At the HSE06 ΔSCF on HSE06+D3(BJ) geometries level, an O atom (bonded to 3 Hf at 2.03 to 2.24 Å; 2.1 Å from the defect's centre; 1.3 Å into the amorphous HfO2 from the interface) at an O vacancy (charge 0; 1.5 Å into the amorphous HfO2 from the interface) in a stack of amorphous HfO$_{2}$/monolayer WSe$_{2}$ stack (remark: atoms' shifts narrowly missed their lab check; one small model of the interface) shows an O 1s XPS peak shift toward higher binding energy from the average position inside the amorphous HfO$_{2}$ before the defect is introduced of -0.72 eV.